PBEsol gives orthorhombic Co₂RuNiCu₃ (space group Amm2, orthorhombic) a length of lattice vector a of 3.543 Å, a b-axis length of 3.547 Å, a cell parameter along the c axis of 24.91 Å, a crystallographic density D_x of 9.935 g/cm³ and a mean nearest-neighbor separation of 2.463 Å.